Computed values

Within HSE06, Sc on Hf's site next to interstitial Li in monoclinic HfO2 [P21/c] (charge +1, spin 1/2, about C1 symmetry, nucleus: O with 3 Hf at 2.03 to 2.18 Å, 2.79 Å from the atom with the most spin) (remark: the sign means little, as η is near 1) is found to have a quadrupole coupling eQVzz/h of ¹⁷O of 1.29 MHz and a field-gradient asymmetry η of 1.
Within rev-vdW-DF2, the formation of SiH2N(C(CH3)(NCH(CH3)2))(CH(CH3)2)* and H* from SiH3N(C(CH3)(NCH(CH3)2))(CH(CH3)2)* on the NiSi(111) surface terminated by Ni and Si atoms (remark: this method missed its lab check; a lower, chelated state may have been missed) is found to have an activation barrier from the adsorbed reactant of 0.21 eV.
Within r²SCAN+rVV10//rev-vdW-DF2, Co(iPr-amd)2 adsorbed on Co/Si-terminated CoSi(100) precovered with 1.9 N(CH3)2 per nm² (1.56 nm² cell, iPr-amd: N,N'-diisopropylacetamidinate) (remark: the same calculation in rev-vdW-DF2 missed its lab check on clean surfaces; the energy of spin polarization is rev-vdW-DF2's; close to its periodic image, so may depend on the cell's size; the slab's lower magnetic state isn't used; may be bound too weakly, as this method favours another spin) is found to have an adsorption energy (negative if bound) of -2.51 eV and a change in adsorption energy from the clean surface (positive if weaker) of 1.48 eV.
Nb on Zr's site in monoclinic ZrO2 [P21/c] (charge -1, spin 1, about C1 symmetry, nucleus: O with 3 Zr at 2.14 to 2.23 Å and 1 Nb at 2.23 Å, 2.23 Å from the atom with the most spin) was studied in HSE06, where its principal ¹⁷O hyperfine value (smallest in size) equals 1.56 MHz, its principal ¹⁷O hyperfine value (middle in size) equals -1.70 MHz, its principal ¹⁷O hyperfine value (largest in size) equals 4.61 MHz and its core-polarization part of the isotropic ¹⁷O hyperfine coupling equals 1.06 MHz.
The etch step (*Si)2(*SiF)SiF + F2(g) → (*Si)2SiF2 + *SiF2 (F2 breaking the Si-Si dimer bond; doped with P; P in place of a subsurface Si, two bonds from the site) on fluorine-passivated Si(100)-2×1 surface with one fluorine atom on each dimer atom (cell area 1.18 nm²) was studied in RPBE//r²SCAN+rVV10 (remark: not checked against measurements; a state is metallic, and so sensitive to the k-mesh; for very heavy doping, and the dopant's effect is uncertain by about 0.1 eV), where its reaction energy (from the separated reactants to the product) equals -7.12 eV.
Within HSE06 + one-dimensional multiphonon theory, the magnesium–lithium complex (Mg_Ga–Li_Ga) in wurtzite GaN [P6_3mc] (N↑ − N↓ equivalent to 1 μB at q = 0 and 2 μB at q = -1, higher-lying local minimum at q = 0) (remark: may be a broken-symmetry spin state; the carrier changes its orbital on the way; from an extrapolated curve; near or past the s-wave limit, so it only shows fast capture; such values missed their lab check badly, and real capture can be far faster) is found to have a direct multiphonon capture cross-section at 300 K (hole capture at charge -1) of 5.5e-13 cm², a direct multiphonon capture cross-section at 150 K (hole capture at charge -1) of 1.2e-12 cm², a direct multiphonon capture cross-section at 450 K (hole capture at charge -1) of 3.4e-13 cm², a direct multiphonon capture coefficient at 300 K (hole capture at charge -1) of 5.5e-06 cm³/s and an activation energy of the capture cross-section near 300 K (hole capture at charge -1) of -0.03 eV.
An O atom (bonded to 1 Ga and 2 Zn; 3.58 Å from the defect) at an O vacancy holding two H (charge +2; as one H on metal and a hydroxyl; the missing O was bonded to 4 Zn; nearest metals Zn at 1.8 Å, Zn at 1.9 Å, Zn at 2.1 Å, Zn at 2.4 Å and Zn at 3.4 Å) in amorphous GaZnO_x (Ga/Zn = 1/2) was studied in HSE06 on r²SCAN geometries (remark: such values missed their lab check; a learned potential made the glass), where its quadrupole coupling C_Q of ¹⁷O equals 4.04 MHz.
Ti(OiPr)4 adsorbed on bare Pt(111) (adsorbed as the whole molecule, 0.60 per square nanometre) was studied in rev-vdW-DF2, where its shortest bond from adsorbate Ti to surface Pt equals 2.83 Å.
Within r²SCAN on PBEsol geometries, randomly placed Sn atoms on Ru sites in Ru [P63/mmc] (6.2 per 100 lattice sites) is found to have a rough share of the projected density of states at the Fermi level (on Ru) of 98 % and a rough share of the projected density of states at the Fermi level (on Sn) of 2 %.
Within rev-vdW-DF2, the band of the O-H stretch of OH bonded to La (one mode per cell) at the reacting site before the step La-O-H* + HfCl4 → La-O-HfCl3* + HCl (earlier: LaCp3 binds at O-H and loses Cp as CpH, then H2O replaces the grafted group's Cp with OH, releasing CpH (twice)) on α-cristobalite SiO2(101) slab bearing 4.9 single silanols (≡Si-OH) per square nanometer of surface (1.6 nm² surface cell) (remark: such values missed their lab check in r2SCAN+rVV10; other bonds also changed, which the equation doesn't show) is found to have a harmonic wavenumber of 3744 cm-1.
H loss from adsorbed HCHO to give HCO* and H* on Rh(111) after preadsorption of 1.9 C5H5 per nm² (supercell area of 1.57 nm²) was studied in r²SCAN+rVV10//rev-vdW-DF2 (remark: the same calculation in rev-vdW-DF2 missed its lab check on clean surfaces' barriers; the slab's lower magnetic state isn't used; the clean surface's cell may differ in width), where its energy of the transition state less that on the clean surface, both relative to the gas equals -0.04 eV.
F on O's site next to Zr on Y's site in cubic Y2O3 [Ia-3] (in its lowest form at each charge) was studied in HSE06 (remark: not checked against measurements), where its relaxation volume (charge 0) equals 0.8 Å³, its slope of the formation energy with tensile biaxial strain in the (001) plane (charge 0, minimum over orientations) equals -31 meV/%, its slope of the formation energy with tensile biaxial strain in the (001) plane (charge 0, maximum over orientations) equals 10 meV/%, its slope of the formation energy with tensile strain under uniaxial stress along [110] (charge 0, minimum over orientations) equals -33 meV/% and its slope of the formation energy with tensile strain under uniaxial stress along [110] (charge 0, maximum over orientations) equals 41 meV/%.